DFT results

BEEF-vdW run on triclinic Ba₂B₁₀O₁₇ (P1̄) finished: a-axis lattice constant = 6.812 angstrom, b lattice parameter = 10.154 angstrom, unit-cell parameter c = 10.253 angstrom, lattice angle α = 75.70 deg, ∠(a, c) = 82.57 deg, lattice angle γ = 72.26 deg